Simulation summary

Formula & Space group & Case & Theory & Remark & Result \\
\hline
4H-silicon carbide & P63mc & P_Si-Vac_Si, 4H polytype, charge -2, spin 1/2, on the hexagonal site of Si and the quasi-cubic site of Si, about C1 symmetry, nucleus: C with 3 Si at 1.83 Å, with the most spin & PBEsol on HSE06 geometries & - & A_iso(¹³C) 74.2 MHz; anisotropic ¹³C HFC A_aniso (A∥ = A_iso + 2A_aniso) 43.4 MHz; spin density integrated over the atom's Voronoi cell 0.497 electrons \\
cubic diamond (carbon) & - & O_C-Vac_C, charge -1, spin 3/2, about Cs symmetry, nucleus: C with 4 C at 1.53 to 1.55 Å, 6.6 Å from the atom with the most spin & HSE06 hybrid DFT & the ground state is unsure & A_iso(¹³C) 10.1 MHz; anisotropic ¹³C HFC A_aniso (A∥ = A_iso + 2A_aniso) 1.28 MHz; spin density integrated over the atom's Voronoi cell 0.029 electrons; s-orbital spin population in the atom's PAW sphere 0.005 electrons; p contribution to the site's PAW-sphere spin magnetisation 0.018 electrons \\
alpha-alumina & - & C_Al-Vac_O, charge 0, spin 1/2, about C1 symmetry, nucleus: C with 2 O at 1.47 Å and 1 Al at 2.23 Å, part of the defect and with the most spin & PBEsol on HSE06 geometries & this charge is never the stable one & A_iso(¹³C) 193 MHz; anisotropic ¹³C HFC A_aniso (A∥ = A_iso + 2A_aniso) 77.5 MHz; spin density integrated over the atom's Voronoi cell 0.711 electrons \\
silicon (Si) & - & C_Si-S_Si, charge +1, spin 1/2, about C3v symmetry, nucleus: C with 3 Si at 1.91 Å, part of the defect and with the most spin & r²SCAN on HSE06 geometries & sensitive to the k-mesh; rough, as it's sensitive to the k-mesh; in a test radical the isotropic part was over 25% off the all-electron value & A_iso(¹³C) 114 MHz; anisotropic ¹³C HFC A_aniso (A∥ = A_iso + 2A_aniso) 49.5 MHz \\
sinoite (disilicon dinitride oxide) & - & C_N-Vac_O, charge 0, spin 1/2, about C1 symmetry, nucleus: C with 3 Si at 1.81 to 1.84 Å, part of the defect and with the most spin & PBEsol on HSE06 geometries & - & A_iso(¹³C) 44.6 MHz; anisotropic ¹³C HFC A_aniso (A∥ = A_iso + 2A_aniso) 59.4 MHz; spin density integrated over the atom's Voronoi cell 0.710 electrons \\
low quartz (silica) & - & C_Si-Ge_Si, charge +1, spin 1/2, about C1 symmetry, nucleus: C with 3 O at 1.27 to 1.28 Å, part of the defect, 2.48 Å from the atom with the most spin & HSE06 hybrid DFT & - & A_iso(¹³C) 0.07 MHz; anisotropic ¹³C HFC A_aniso (A∥ = A_iso + 2A_aniso) 1.03 MHz; spin density integrated over the atom's Voronoi cell -0.001 electrons \\
β-silicon nitride & - & C_N-P_Si, charge -1, spin 1/2, on the N site with 3 Si at a mean 1.74 Å, about Cs symmetry, nucleus: C with 1 P at 1.71 Å and 2 Si at 1.78 Å, part of the defect, 1.71 Å from the atom with the most spin & HSE06 hybrid DFT & this charge is never the stable one & A_iso(¹³C) -5.67 MHz; anisotropic ¹³C HFC A_aniso (A∥ = A_iso + 2A_aniso) 1.92 MHz; spin density integrated over the atom's Voronoi cell 0.019 electrons; s-orbital spin population in the atom's PAW sphere -0.001 electrons; p contribution to the site's PAW-sphere spin magnetisation 0.006 electrons \\